First-principles data

tetragonal Ag2ZnGeTe4 in I-4, temperature: 300
functional: Boltzmann equation in PET-MAD, on a structure that the potential relaxed and DFT didn't
mean phonon thermal conductivity κph at 300 K from the Peierls-Boltzmann equation with a learned interatomic potential: 1.83 W m-1 K-1
largest principal value of the lattice thermal conductivity tensor at 300 K (machine learning interatomic potential, phonon BTE): 1.84 W m-1 K-1
lowest directional lattice thermal conductivity at 300 K from the Boltzmann transport equation with a machine-learning interatomic potential: 1.82 W m-1 K-1
lattice thermal conductivity anisotropy ratio κ_max/κ_min at 300 K (BTE, machine-learned potential): 1.01
direction-averaged LTC in the isotopically pure limit at 300 K (MLP-based phonon BTE): 1.85 W m-1 K-1
mode-averaged relative phonon linewidth ⟨Γ/ω⟩ (MLFF + BTE, 300 K): 2.87 %

tetragonal Ga2SiO5 in I41/amd, temperature: 300, grain: 20
functional: Boltzmann equation in PET-MAD, on a structure that the potential relaxed and DFT didn't
mean phonon thermal conductivity κph at 300 K from the Peierls-Boltzmann equation with a learned interatomic potential: 10.84 W m-1 K-1
largest principal value of the lattice thermal conductivity tensor at 300 K (machine learning interatomic potential, phonon BTE): 13.34 W m-1 K-1
lowest directional lattice thermal conductivity at 300 K from the Boltzmann transport equation with a machine-learning interatomic potential: 5.83 W m-1 K-1
lattice thermal conductivity anisotropy ratio κ_max/κ_min at 300 K (BTE, machine-learned potential): 2.29
direction-averaged LTC in the isotopically pure limit at 300 K (MLP-based phonon BTE): 10.92 W m-1 K-1
mode-averaged relative phonon linewidth ⟨Γ/ω⟩ (MLFF + BTE, 300 K): 2.09 %

trigonal GaSiO3 in P-31m, temperature: 300, grain: 20
functional: Boltzmann equation in PET-MAD, on a structure that the potential relaxed and DFT didn't
mean phonon thermal conductivity κph at 300 K from the Peierls-Boltzmann equation with a learned interatomic potential: 26.41 W m-1 K-1
largest principal value of the lattice thermal conductivity tensor at 300 K (machine learning interatomic potential, phonon BTE): 27.20 W m-1 K-1
lowest directional lattice thermal conductivity at 300 K from the Boltzmann transport equation with a machine-learning interatomic potential: 26.01 W m-1 K-1
lattice thermal conductivity anisotropy ratio κ_max/κ_min at 300 K (BTE, machine-learned potential): 1.05
direction-averaged LTC in the isotopically pure limit at 300 K (MLP-based phonon BTE): 26.74 W m-1 K-1
mode-averaged relative phonon linewidth ⟨Γ/ω⟩ (MLFF + BTE, 300 K): 1.20 %

C40 CrSi2 in P6222, temperature: 300
functional: Boltzmann equation in PET-MAD, on a structure that the potential relaxed and DFT didn't
mean phonon thermal conductivity κph at 300 K from the Peierls-Boltzmann equation with a learned interatomic potential: 19.14 W m-1 K-1
largest principal value of the lattice thermal conductivity tensor at 300 K (machine learning interatomic potential, phonon BTE): 24.88 W m-1 K-1
lowest directional lattice thermal conductivity at 300 K from the Boltzmann transport equation with a machine-learning interatomic potential: 16.27 W m-1 K-1
lattice thermal conductivity anisotropy ratio κ_max/κ_min at 300 K (BTE, machine-learned potential): 1.53
direction-averaged LTC in the isotopically pure limit at 300 K (MLP-based phonon BTE): 19.98 W m-1 K-1
mode-averaged relative phonon linewidth ⟨Γ/ω⟩ (MLFF + BTE, 300 K): 0.51 %
experiment: thermal conductivity = 6.28 W/(m K)